compound & symmetry & method & average DOS within approximately ±0.2 eV of the Fermi level [states/eV per atom] & Fermi velocity averaged over the Fermi surface [10⁵ m/s] & elastic constant C$_{11}$ [GPa] & elastic constant C$_{12}$ [GPa] & elastic constant C$_{44}$ [GPa] \\
\hline
Pt$_2$TiHg & Fm$\bar{3}$m & PBEsol & 0.684 & 4.610 & 173.9 & 209.8 & 52.70 \\